Calculated properties

Cd2Sn2P3Sb (C2) by r²SCAN (remark: without LO-TO splitting) → maximum zone-center phonon frequency (no LO-TO splitting) 328 cm-1
hexagonal Co4PtNi (P6/mmm), under 6 GPa by r²SCAN → average volume per atom 11.5 Å³ per atom
gamma′-tetranickel nitride, ε_biax = -2.4% in the (001) plane, all other strains zero by GGA-PBEsol → lowest zone-center optical phonon frequency (negative if imaginary) -41.37 cm-1
monoclinic copper aluminum ditelluride (Pm) by r²SCAN+D3(BJ) (remark: doubtful) → conduction-band effective mass 0.50 mₑ
rhombohedral MnMo4 (R-3m) by DFT-LDA (remark: not the ground state) → magnetic moment per atom 0.00 μ_B/atom
RbAgH2I4 (I222) by HSE → calculated smallest valence-to-conduction band gap at the same k-point 4.007 eV
Al4Se5S (P1) by GGA-PBEsol → hole effective mass mh* harmonically averaged over directions 1.069 mₑ, GH 21.80 GPa, isotropic Young's modulus in the Voigt–Reuss–Hill (VRH) scheme 53.48 GPa, largest normal-mode wavenumber at the simulation cell's Brillouin-zone center 421.8 cm-1, ΔE_mix vs. Cc Al2Se3 and Cc Al2S3 3.936 meV atom⁻¹, Poisson's ratio (Voigt–Reuss–Hill average) 0.226
HfPd3 (Pm-3m) by HSE → calculated E_gap 0.00 eV